Simulation summary

At the SevenNet-0 (machine-learned potential) level, Ca2Pd in I4/mmm shows an E_form of -0.49 eV/atom.
At the r2SCAN meta-GGA level, LaScO2Te in I4mm shows an effective mass of electrons of 1.48 m_e.
At the DFT (PBEsol) level, TaHf3C4 in Pm-3m shows an atomic volume of 11.8 Å3/atom.
At the r2SCAN meta-GGA level, RuIn3 in P42/mnm (uniaxial strain ε = +0.8% along [110]) shows an average transverse strain of -0.242 %.
According to DFT (PBEsol), Lu2Rh2Sb in Immm (remark: without LO-TO splitting) has an ω_max(Γ) of 212 cm^-1.
According to PBEsol on HSE06 bands + spin-orbit coupling, B2AsSb in R3m has a mean μ_p within the strained plane at T = 300 K of 4672 cm² V⁻¹ s⁻¹.
At the HSE06 hybrid DFT level, NaBrF2 in P63/mmc shows a calculated band gap of 3.29 eV.
At the HISS level, TaTiMo2 in Cmmm shows an electronic DOS in a window of about ±0.2 eV centered on the Fermi energy of 0.834 states/eV per atom and a Fermi velocity averaged over the Fermi surface of 4.439 10⁵ m/s.
According to rSCAN, BaSrPt2Ga2Sn4 in Amm2 (remark: doubtful: it includes the strain energy of another functional's geometry) has an E_form of -0.70 eV/atom.
According to DFT-LDA, K3Mg2BiO6 in C2/m (remark: doubtful: it includes the strain energy of another functional's geometry) has an E_form of -1.91 eV/atom.
According to DFT (PBEsol), Si2SeO3 in C2 has an effective mass of electrons of 0.43 m_e.
At the r2SCAN meta-GGA level, HfAuCuZn in F-43m shows an electronic DOS in a window of about ±0.2 eV centered on the Fermi energy of 0.340 states/eV per atom and a Fermi velocity averaged over the Fermi surface of 6.264 10⁵ m/s.
At the PET-OMAD-S (machine-learned potential) level, MgHgS2 in Pmmn (remark: without LO-TO splitting) shows an ω_max(Γ) of 284 cm^-1.
According to MACE-MPA-0 (machine-learned potential), alpha-tin ((001)-plane biaxial strain: -1.2%) has a strain energy per atom of 1.373 meV per atom and a mean in-plane stress (negative in compression) of -0.516 GPa.
At the DFT (PBEsol) level, IrGaAl2 in Cmcm shows a bulk modulus B of 139 GPa.
At the optB88-vdW level, Ag2NaLiZn2Se4 in C222 shows an E_form of -0.47 eV/atom.
At the DFT (PBEsol) level, CsYSTe in R3m shows a single-crystal elastic constant C13 of 22.60 GPa, a single-crystal elastic constant C33 of 72.92 GPa, a single-crystal elastic constant C44 of 23.22 GPa, a VRH Poisson's ratio of 0.252, a longitudinal wave speed c_L in a polycrystal of 3.685 km s⁻¹ and an isotropic aggregate V_S of 2.122 km s⁻¹.
According to DFT-LDA, AuCuCoSn in P3m1 (at 5 GPa) has a calculated band gap of 0.00 eV.
At the r2SCAN meta-GGA level, SrPb2S3 in P-3m1 shows a lowest zone-center optical phonon frequency (negative if imaginary) of 41.02 cm^-1, a κ_l,avg (300 K) of 1.232 W/mK, a κ_lat ⊥ c at 300 K of 1.243 W/mK, a lattice contribution to the c-axis thermal conductivity at 300 K of 1.211 W/mK and a direction-averaged lattice contribution to the thermal conductivity at 300 K with every element isotopically pure of 1.234 W/mK.
At the SOGGA level, Nb4CuAgAl6 in C2/m shows an atomic volume of 15.7 Å3/atom.
At the LC-ωPBE level, Ti2N2S in I4/mmm shows a calculated E_g (direct) of 6.040 eV.
At the r2SCAN meta-GGA level, hafnium oxide (HfO2) in Pca21 (+2% biaxial strain in (100), no Poisson relaxation) shows a mean NN distance of 2.083 Å, a minimum distance from Hf to its nearest neighbors of 2.056 Å and a maximum distance from Hf to its first-shell neighbors of 2.309 Å.
According to r2SCAN meta-GGA, Mg2Rh3In in Cmmm has a lowest zone-center optical phonon frequency (negative if imaginary) of 84.90 cm^-1.
At the DFT (PBEsol) level, RbKAuAs in Ama2 (remark: doubtful) shows a directionally averaged hole effective mass (harmonic mean) of 1.629 m_e.
At the HSEsol level, SrHg3Ga in I4mm (-0.75% uniaxial strain along [100]) shows an atomic volume of 24.4 Å3/atom.
At the r2SCAN meta-GGA level, Bi3SbS4O4 in Amm2 shows a mean interatomic distance between antimony and its 4 nearest neighbouring atoms of 2.202 Å.
According to DD-r²SCANH, Bi2Se2IBr in Pm (+0.8% uniaxial strain along [001]) has a calculated band gap of 2.17 eV.
At the r2SCAN meta-GGA level, Pb4SSeTe2 in R3m (remark: doubtful) shows an effective mass of electrons of 0.16 m_e.
At the r2SCAN meta-GGA level, magnesium indium oxide (MgIn2O4) in P21/m shows a crystallographic density D_x of 5.644 g/cm3, a mean NN distance of 2.040 Å, an a-axis length of 6.655 Å, a unit-cell parameter b of 4.235 Å, a cell parameter along the c axis of 6.732 Å and a cell angle beta (conventional cell) of 99.60 deg.
According to SevenNet-0 (machine-learned potential), VNbMoP3 in R3 ((0001)-plane biaxial strain: -1.6%) (remark: without LO-TO splitting) has an ω_max(Γ) of 330 cm^-1.
According to DFT (PBEsol), Ag2Zn2TeO6 in C2/m (under 16 GPa) has a crystallographic density D_x of 7.639 g/cm3, a mean NN distance of 2.015 Å, a minimum distance from Ag to its nearest neighbors of 2.278 Å, a maximum distance from Ag to its first-shell neighbors of 2.278 Å and a dilatation ΔV/V of -19.02 %.
According to DFT (PBEsol), MoAl in Cmcm has a lowest zone-center optical phonon frequency (negative if imaginary) of 46.07 cm^-1.